Calculated properties

tetragonal TaSiTe [P4/nmm], neutral vacant silicon site (VSi), supercell of 24 atoms | r2SCAN+rVV10 | mean outward displacement of first-shell atoms from the defect site: -0.003 angstrom | largest host-atom relaxation distance: 0.100 angstrom
tetragonal Nb₂CoPt [P4/mmm], neutral cobalt-on-platinum antisite defect (CoPt), supercell of 32 atoms | DFT (PBEsol) | mean outward displacement of first-shell atoms from the defect site: -0.051 angstrom | largest host-atom relaxation distance: 0.089 angstrom
orthorhombic TiTaNbCo₉ [Amm2], neutral vacant cobalt site (VCo) (next to 8 Co, 2 Nb and 2 Ta), supercell of 24 atoms | DFT (r2SCAN) | mean outward displacement of first-shell atoms from the defect site: -0.025 angstrom | largest host-atom relaxation distance: 0.178 angstrom
tetragonal La₂Zn₇Ga [P4̄m2], neutral vacant zinc site (VZn) (site 5 of 5), supercell of 30 atoms | DFT (r2SCAN) | mean outward displacement of first-shell atoms from the defect site: -0.160 angstrom | largest host-atom relaxation distance: 0.206 angstrom
Ga4N2PAs [Pm], neutral P vacancy, 32-atom cell | DFT (r2SCAN) | mean outward displacement of first-shell atoms from the defect site: -0.139 angstrom | largest host-atom relaxation distance: 0.508 angstrom
rhombohedral In₅Sn [R32], neutral vacant tin site (VSn), supercell of 24 atoms | DFT (PBEsol) | mean outward displacement of first-shell atoms from the defect site: -0.071 angstrom | largest host-atom relaxation distance: 0.090 angstrom
triclinic Sc₅SiTe₅ [P1̄], neutral vacant tellurium site (VTe) (site 1 of 3), supercell of 33 atoms | DFT (r2SCAN) | mean outward displacement of first-shell atoms from the defect site: 0.275 angstrom | largest host-atom relaxation distance: 0.286 angstrom
Y3GeTe2 [Immm], neutral Te vacancy, 30-atom cell | DFT (r2SCAN) | mean outward displacement of first-shell atoms from the defect site: -0.059 angstrom | largest host-atom relaxation distance: 0.111 angstrom
tetragonal FeCoPtNi₅ [P4/mmm], neutral vacant nickel site (VNi) (next to 4 Fe and 8 Ni), supercell of 32 atoms | DFT (PBEsol) | mean outward displacement of first-shell atoms from the defect site: -0.026 angstrom | largest host-atom relaxation distance: 0.032 angstrom
tetragonal Pd₆NiAg [P4/mmm], neutral vacant palladium site (VPd) (next to 4 Ag and 8 Pd), supercell of 32 atoms | DFT (PBEsol) | mean outward displacement of first-shell atoms from the defect site: -0.036 angstrom | largest host-atom relaxation distance: 0.108 angstrom
LiF [Fm-3m], neutral F vacancy, 32-atom cell | DFT (r2SCAN) | mean outward displacement of first-shell atoms from the defect site: 0.030 angstrom | largest host-atom relaxation distance: 0.030 angstrom
pyrochlore calcium pyroantimonate, neutral vacant antimony site (VSb), supercell of 44 atoms | DFT (r2SCAN) | mean outward displacement of first-shell atoms from the defect site: 0.170 angstrom | largest host-atom relaxation distance: 0.213 angstrom
cubic Ti₄Ir₇Ge₆ [Im3̄m], neutral germanium-on-titanium antisite defect (GeTi), supercell of 34 atoms | DFT (r2SCAN) | mean outward displacement of first-shell atoms from the defect site: 0.034 angstrom | largest host-atom relaxation distance: 0.068 angstrom
rhombohedral Sc₄Pt₂AgCu [R3̄m], neutral silver-on-copper antisite defect (AgCu), supercell of 32 atoms | DFT (r2SCAN) | mean outward displacement of first-shell atoms from the defect site: 0.051 angstrom | largest host-atom relaxation distance: 0.057 angstrom
tetragonal ordered Cd₀.₈Hg₀.₂Te [I4̄m2], neutral mercury-on-cadmium antisite defect (HgCd) (site 1 of 2), supercell of 30 atoms | DFT (r2SCAN) | mean outward displacement of first-shell atoms from the defect site: 0.008 angstrom | largest host-atom relaxation distance: 0.009 angstrom
rhombohedral Cd₅Zn₂S₄Se₃ [R3m], neutral vacant selenium site (VSe) (site 3 of 3), supercell of 42 atoms | hybrid DFT (HSE06) | mean outward displacement of first-shell atoms from the defect site: -0.497 angstrom | largest host-atom relaxation distance: 0.622 angstrom